We ran LDA on t-Hf0.5Zr0.5O2:Pr (P42/nmc) with 6.25% Pr on the cation sublattice and 1.56% charge-compensating V_O on the O sublattice (zero external stress, random alloy modelled by one Hf15Zr15Pr2O63 SQS) (remark: not checked against measurements; the tetragonal cell is distorted, and is tetragonal only on average) and found that its shortest edge of the pseudocubic cell is 5.056 Å, its middle edge of the pseudocubic cell is 5.060 Å and its longest edge of the pseudocubic cell is 5.128 Å.

When antipolar orthorhombic (Pbca) ZrO2 with La on 6.25% of the cation sites and compensating vacancies on 1.56% of the O sites (clamped to the polar phase's (001) plane at -2% biaxial strain, in its own lowest orientation, one quasi-random Zr30La2O63 cell) is calculated with PBEsol (remark: not checked against measurements), the shortest edge of the pseudocubic cell is 4.975 Å, the middle edge of the pseudocubic cell is 5.179 Å and the longest edge of the pseudocubic cell is 5.286 Å.